DFT results

Pb9SnBi2 (space group #123) / PET-OMat-S (machine-learned potential) (remark: without LO-TO splitting) / top optical phonon 70 cm⁻¹
CdAu5P (space group #123) / PET-OMat-S (machine-learned potential) (remark: without LO-TO splitting) / top optical phonon 170 cm⁻¹